r2SCAN on r2SCAN+rVV10 geometries gives intact adsorbed MoO2Cl2 on AlN(0001) surface with 3/4 of the topmost Al atoms terminated by OH and the remaining 1/4 by H2O (1.00 nm⁻² coverage) (remark: the slab has an unscreened polarization field; the surface is metastable, as it has a lower form) an adsorbate-induced vacuum level shift relative to the adsorbate-free surface of 0.79 eV. r2SCAN on r2SCAN+rVV10 geometries predicts that intact adsorbed Ti(OMe)4 on HfO2 (amorphous, 6.7 surface OH per nm²) (0.84 nm⁻² coverage) (remark: one small patch, and a learned potential made the glass; a bond of the surface opens) has an adsorbate-induced vacuum level shift relative to the adsorbate-free surface of -0.31 eV. r2SCAN on r2SCAN+rVV10 geometries gives the adsorbed product of the step O-H* + Si2Cl6 → O-Si(SiCl3)Cl2* + HCl (SiCl3 = trichlorosilyl) on GaN(0001), with OH on three in four of the top Ga atoms and H2O on the rest (coverage 0.95 per nm²) (remark: the slab has an unscreened polarization field; the surface is metastable, as it has a lower form; the product may have lower forms) an adsorbate-induced vacuum level shift relative to the adsorbate-free surface of 0.73 eV. r2SCAN on r2SCAN+rVV10 geometries predicts that the adsorbed product of the step O-H* + Zr(NMe2)4 → O-Zr(NMe2)3* + HNMe2 on hydroxylated anatase TiO2(001), with 4.7 terminal OH per nm² (coverage 0.78 per nm²) (remark: the real surface's full reconstruction is left out; the product may have lower forms) has an adsorbate-induced vacuum level shift relative to the adsorbate-free surface of -1.10 eV. r2SCAN on r2SCAN+rVV10 geometries gives reacted atomic S (turned into HOS (with OH from the slab, on Si)) on α-quartz SiO2(0001) with 9.7 geminal silanols per nm² (coverage 0.70 per nm²) (remark: other products may be lower) an adsorbate-induced vacuum level shift relative to the adsorbate-free surface of 0.08 eV.